DFT results

- monoclinic FeMnSi2 (P21): the study of a magnetic slab (r2SCAN) computed surface band gap in the insulating spin channel 0.00 eV
- cubic PtMo24W7(1 1 1) slab (Fm-3m): DFT (PBEsol) surface formation energy 3.34 J/m^2
- monoclinic LaSr2SbO6 (P21/c): r2SCAN meta-GGA shear modulus 59 GPa, Young modulus 153 GPa
- orthorhombic GaGd3O (Pnma): r2SCAN meta-GGA largest atomic magnetic moment 7.12 μ_B, net magnetization 2.45 T, absolute spin polarisation at the Fermi level 100 %, energy of the lowest non-ferromagnetic order relative to the ferromagnetic state 73 meV per magnetic atom
- Mg3Pd3Zn2 (Immm), (010) surface: r2SCAN meta-GGA vacuum work function 3.98 eV
- rhombohedral CoFeTi2Sb2 (R3m): r2SCAN meta-GGA shear modulus 72 GPa, Young modulus 181 GPa
- monoclinic NbSnO4 (Cm), titanium substituting for niobium: r2SCAN, against HSE06's band edges E_C − E_D 0.73 eV, defect acceptor level above the valence band edge 1.17 eV, deepest defect energy level (above the VBM or below the CBM, whichever is closer) 0.73 eV
- tetragonal Al5CoFe4(1 0 5) slab (P4/mmm): the study of adsorption in BEEF-vdW (on RPBE's structures) BEEF-vdW error estimate for E_ads(H) 0.05 eV, BEEF-vdW error estimate for E_ads(S) 0.15 eV, Bayesian error estimate (BEEF-vdW) for the difference in hydrogen and sulfur adsorption energies 0.12 eV
- orthorhombic Al4GaSb5(1 0 0) slab (Imm2): r2SCAN+rVV10 surface formation energy 0.75 J/m^2
- L12 ZrPt3 (Pm-3m), (111) surface: r2SCAN meta-GGA vacuum work function 5.04 eV
- hexagonal SnCdMg14 (P-6m2): r2SCAN meta-GGA B_0 42 GPa
- orthorhombic GaLuN2(1 1 0) slab (Pna21): r2SCAN meta-GGA surface formation energy 1.52 J/m^2
- orthorhombic ThGe2 (thorium digermanide) (Cmmm): r2SCAN meta-GGA ρ_calc 8.89 g/cm^3, formation energy with respect to competing phases -51 meV/atom, cohesive energy 5.23 eV atom⁻¹, D(E_F) 0.32 per eV per atom; vs measured: ThGe2 (ZrSi2 type, Cmcm): density 8.66 g/cm³ (X-ray)
- monoclinic Ta2Nd2O7Cl2(4 0 -1) slab (C2/m): r2SCAN meta-GGA surface formation energy 0.84 J/m^2
- LaSbS3 (P212121): HSE06 hybrid DFT computed band gap 2.10 eV
- cubic CuPd3Er4(2 1 1) slab (Im-3m): r2SCAN meta-GGA surface formation energy 1.24 J/m^2